{"formula": "CuRu3Ta2Ti2", "sg": "R3m, no. 160", "case": "Pt_Cu, 1 in 4", "xc": "r²SCAN", "density of electronic states g(E) within roughly 0.4 eV on either side of the Fermi level [states/eV per atom]": 0.703}
{"formula": "GaMg2", "sg": "P31c, no. 159", "case": "Si_Ga (9-fold site), 1 in 18", "xc": "mBEEF", "remark": "doubtful: the cells may differ in a second way, such as a distortion that only some of them made, so their differences needn't come from the stated change", "density of electronic states g(E) within roughly 0.4 eV on either side of the Fermi level [states/eV per atom]": 0.324}
{"formula": "NbW2MoCo8", "sg": "P3m1", "xc": "GGA-PBEsol", "density of electronic states g(E) within roughly 0.4 eV on either side of the Fermi level [states/eV per atom]": 1.489}
{"formula": "Pt2La3Ca", "sg": "Pmc2_1, no. 26", "xc": "rMS-RPBEl", "density of electronic states g(E) within roughly 0.4 eV on either side of the Fermi level [states/eV per atom]": 0.939}